formula	case	functional	remark	result
H loss from adsorbed CH₃CH(CH₃)CH₃ to give CH₃C(CH₃)CH₃* and H* on β-Mo₂N(001) with Mo/N termination	-	harmonic transition-state theory on RPBE//rev-vdW-DF2	-	log10 of the reverse rate coefficient in s⁻¹ per surface site at 300 °C, for unit coverages of the reacting species 6.3; log10 of the reactive sticking probability at 300 °C -15.6
SiBr* → Br* + Si* on Si-precovered Mo(110) (14.3 Si atoms/nm²)	1.12 nm² of surface per periodic cell	harmonic transition-state theory on RPBE//rev-vdW-DF2	the surface itself rearranges; the layer rearranges into a higher form than its reference, and a lower one may exist; a lower path, on which other bonds change too, may exist	log10 of the reverse rate coefficient in s⁻¹ per surface site at 300 °C, for unit coverages of the reacting species 5.5
dissociation of adsorbed cyclo[CH(CH₂CH₃)CH₂CH₂CH₂CH₂CH₂] into cyclo[C(CH₂CH₃)CH₂CH₂CH₂CH₂CH₂]* and H* on Ru(10-11)	-	harmonic transition-state theory on RPBE//rev-vdW-DF2	-	log10 of the reverse rate coefficient in s⁻¹ per surface site at 300 °C, for unit coverages of the reacting species 5.1; log10 of the reactive sticking probability at 300 °C -18.1
the reaction SiIOC(CH3)(CHC(CH3)(O))* → SiOC(CH3)(CHC(CH3)(O))* + I* on Ni/Si-terminated NiSi(111)	-	harmonic transition-state theory on optB88-vdW//rev-vdW-DF2	the same calculation in rev-vdW-DF2 missed its lab check on barriers; the surface itself rearranges	log10 of the reverse rate coefficient in s⁻¹ per surface site at 300 °C, for unit coverages of the reacting species 3.7
CH₂OH* → CH₂* + OH* on Si-terminated TaSi₂(10-12)	-	harmonic transition-state theory on optB88-vdW//rev-vdW-DF2	the same calculation in rev-vdW-DF2 missed its lab check on barriers; the surface itself rearranges	log10 of the reverse rate coefficient in s⁻¹ per surface site at 300 °C, for unit coverages of the reacting species -4.4
elementary step CH₃CH* + * → CH₃* + CH* on tetragonal MoSi₂(112) with Si termination	-	harmonic transition-state theory on rev-vdW-DF2	this method missed its lab check on barriers; the surface itself rearranges	log10 of the reverse rate coefficient in s⁻¹ per surface site at 300 °C, for unit coverages of the reacting species -9.4
NbF₂* + H* → NbF* + HF* on Si-terminated NbSi₂(10-12)	-	harmonic transition-state theory on RPBE//rev-vdW-DF2	the saddle is only one stage's, and another may be higher; DFT didn't follow the whole path; the saddle is mainly another motion than the bond's breaking	log10 of the reverse rate coefficient in s⁻¹ per surface site at 300 °C, for unit coverages of the reacting species 8.7
dissociation of adsorbed TiBr₄ into adsorbed TiBr₃ and adsorbed Br on the Si-terminated (021) surface of C49-TiSi₂ (indexed with a < c < b)	-	harmonic transition-state theory on RPBE//rev-vdW-DF2	the surface itself rearranges; DFT didn't follow the whole path	log10 of the reverse rate coefficient in s⁻¹ per surface site at 300 °C, for unit coverages of the reacting species 6.1
dissociation of adsorbed SiH(CH₃)₃ into adsorbed Si(CH₃)₃ and H on Ir(111)	-	harmonic transition-state theory on RPBE//rev-vdW-DF2	the path may rise further; it probably has a faster way to split; only an estimate, as no saddle converged	log10 of the reverse rate coefficient in s⁻¹ per surface site at 300 °C, for unit coverages of the reacting species 3.3; log10 of the reactive sticking probability at 300 °C -6.8
the reaction Al(N(CH3)3)* → Al* + N(CH3)3* on Rh(111) precovered with 9.9 AlCl per nm²	1.01 nm² cell	harmonic transition-state theory on rev-vdW-DF2	this method missed its lab check on clean surfaces' barriers; the layer rearranges into a higher form than its reference, and a lower one may exist; the saddle has no imaginary mode on a rigid slab; the surface itself rearranges; may be too fast, as any rise to the separated fragments isn't counted	log10 of the reverse rate coefficient in s⁻¹ per surface site at 300 °C, for unit coverages of the reacting species 1.8
reaction AlH2(hfac)* → AlH2* + hfac* on Al-terminated θ-CuAl2(001)	hfac: hexafluoroacetylacetonate	harmonic transition-state theory on rev-vdW-DF2	this method missed its lab check on barriers; the surface itself rearranges; DFT didn't follow the whole path	log10 of the reverse rate coefficient in s⁻¹ per surface site at 300 °C, for unit coverages of the reacting species 3.9